First-principles data

Ru(0001), with a quarter layer of O in hcp hollows (2×2), surface Ru atom (bonded to 9 Ru, and to O and C of the adsorbate; 1.2 Å below the adsorbate-free surface's top heavy atom; one of 3 alike) beside intact adsorbed tricarbonyl(1,3-cyclohexadiene)ruthenium, coverage 0.99 per nm²
functional: r2SCAN ΔSCF on r2SCAN+rVV10 geometries
remark: its lab check passed, but had no case like this
Ru 3d5/2 BE (vs. EF, one-point calibration to experiment): 279.83 eV
ruthenium 3d5/2 core-electron binding energy shift (ΔCEBE) from the same level in the substrate: -0.17 eV
Ru 3d5/2 BE shift from the substrate line (initial-state part only): -0.15 eV
relaxation contribution to the Ru 3d5/2 chemical shift with respect to the substrate peak: -0.02 eV

RuAl(110) (clean surface), surface Ru atom (bonded to 6 Al and 4 Ru, and to C and O of the adsorbate; 0.2 Å above the adsorbate-free surface's top heavy atom) beside intact adsorbed CO2, coverage 1.00 per nm²
functional: PBEsol ΔSCF on r2SCAN+rVV10 geometries
remark: its lab check passed, but had no case like this; its calibration, in a metal, may not carry over
Ru 3d5/2 BE (vs. EF, one-point calibration to experiment): 279.10 eV